{"compound": "indium gallium zinc oxide", "space_group": "P2/m, monoclinic", "system": "complex formed by Sn replacing Ga and a Ga monovacancy (Sn_Ga–V_Ga), ordered mixed crystal", "method": "PBE0", "metastable (2−/−) CTL above the VBM [eV]": 1.67}
{"compound": "m-zirconium(IV) oxide", "system": "complex formed by N replacing O and Si replacing Zr (N_O–Si_Zr)", "method": "r2SCAN", "metastable (+/2+) CTL above the VBM [eV]": 1.47, "metastable (0/+) CTL above the VBM [eV]": 1.73, "metastable (−/0) CTL above the VBM [eV]": 1.27}
{"compound": "ferroelectric orthorhombic hafnium(IV) oxide", "system": "W replacing Hf (W_Hf)", "method": "HSE06", "metastable (2−/−) CTL above the VBM [eV]": 5.24, "metastable (2−/−) CTL below the CBM [eV]": 0.85, "metastable (3−/2−) CTL above the VBM [eV]": 5.11, "metastable (3−/2−) CTL below the CBM [eV]": 0.98}
{"compound": "cubic Y2O3", "space_group": "Ia-3", "system": "Hf on Y's site next to Si on Y's site", "method": "r2SCAN", "metastable (+/2+) CTL above the VBM [eV]": 4.00, "metastable (0/+) CTL above the VBM [eV]": 3.23}
{"compound": "zinc-blende cadmium(II) telluride", "system": "complex formed by Cl replacing Te and a Te monovacancy (Cl_Te–V_Te)", "method": "HSE06", "remark": "the host may rearrange around Cl_Te–v_Te(-1)", "metastable (−/0) CTL above the VBM [eV]": 1.26, "metastable (−/0) CTL below the CBM [eV]": 0.25}
{"compound": "3C-carborundum", "system": "complex formed by N replacing C and the H interstitial (N_C–H_i)", "method": "r2SCAN", "metastable (+/2+) CTL above the VBM [eV]": 1.43, "metastable (0/+) CTL above the VBM [eV]": 0.09}
{"compound": "monoclinic gallium sesquioxide", "system": "complex formed by Ge replacing Ga and N replacing O (Ge_Ga–N_O)", "method": "HSE06", "remark": "Ge_Ga–N_O(+5) is lower with its parts further apart; Ge_Ga–N_O(+5) may not be converged", "metastable (4+/5+) CTL above the VBM [eV]": 0.95, "metastable (4+/5+) CTL below the CBM [eV]": 3.23}
{"compound": "wurtzite BeO", "space_group": "P63mc", "system": "F on O's site next to a vacancy of O", "method": "r2SCAN", "metastable (2+/3+) CTL above the VBM [eV]": 2.72, "metastable (+/2+) CTL above the VBM [eV]": 2.52}